gas-phase reaction [BeMe2]2 → 2 BeMe2
functional: ωB97M-V//PBE0-D3(BJ)
remark: not checked against measurements
reaction Gibbs energy, ΔrG, at T = 500 K and p = 1 bar: -16 kJ mol⁻¹